DFT results

Formula & Case & Functional & Remark & Al 2p XPS peak position in binding energy (EF = 0, calibrated to one measured peak) [eV] \\
\hline
amorphous HfO2 between Ti3AlC(001) electrodes & Al atom (bonded to 1 F at 1.95 Å and 8 Ti at 2.72 to 3.19 Å; bonded to the added F; in the electrode's outer plane) at F on O's site (1.8 Å into the amorphous HfO2 from the electrode's outer plane) in a stack & LAK ΔSCF on r2SCAN geometries & atoms' shifts narrowly missed their lab check; one small model of the interface; the stack's own moments are left out & 72.99 \\